| formula | symmetry | method | result |
|---|---|---|---|
| scandium zirconium copper oxide (Sc2ZrCuO) | P4/mmm | r2SCAN | shortest Sc–O bond length 2.15 Å; shortest Zr–O bond length 2.21 Å; shortest Zr–Cu bond length 3.04 Å |
| Ag4MnSe4 | I-42m | r2SCAN | shortest Mn–Se bond length 2.38 Å; shortest Ag–Se bond length 2.55 Å |
| PbTiSbO6 | P-31c | r2SCAN | shortest Ti–O bond length 1.97 Å; shortest Sb–O bond length 1.98 Å; shortest Pb–O bond length 2.38 Å |
| magnesium palladium antimonide (Mg5Pd6Sb) | Cmmm | r2SCAN | shortest Mg–Pd bond length 2.73 Å; shortest Pd–Sb bond length 2.76 Å |
| ordered Au2In0.5Ga0.5Sn | Imma | r2SCAN | shortest Au–Ga bond length 2.69 Å; shortest Au–In bond length 2.80 Å; shortest Au–Sn bond length 2.81 Å |
| NaCo3(HPO4)2(PO4) | C2/c | r2SCAN+U | shortest H–O bond length 1.05 Å; shortest P–O bond length 1.52 Å; shortest Co–O bond length 2.06 Å; shortest Na–O bond length 2.32 Å |
| titanium rhodium phosphide (TiRhP) | P-62m | r2SCAN | shortest Rh–P bond length 2.35 Å; shortest Ti–P bond length 2.56 Å |
| titanium palladium silicide (Ti3Pd2Si3) | Cmcm | r2SCAN | shortest Si–Si distance 2.28 Å; shortest Pd–Si bond length 2.36 Å; shortest Ti–Si bond length 2.61 Å |
| C12H19Ga | P-1 | r2SCAN+rVV10 | shortest C–H bond length 1.08 Å; shortest C–C distance 1.39 Å; shortest Ga–C bond length 1.96 Å |
| CsNiO2 | C2/m | r2SCAN+U | shortest Ni–O bond length 1.78 Å; shortest Cs–O bond length 2.97 Å |
| HfPd3Al2 intermetallic | P-3m1 | r2SCAN | shortest Pd–Al bond length 2.56 Å; shortest Hf–Pd bond length 2.74 Å |
| BaCa2Zn4 intermetallic | Immm | r2SCAN | shortest Zn–Zn distance 2.56 Å; shortest Ca–Zn bond length 3.14 Å; shortest Ba–Zn bond length 3.45 Å |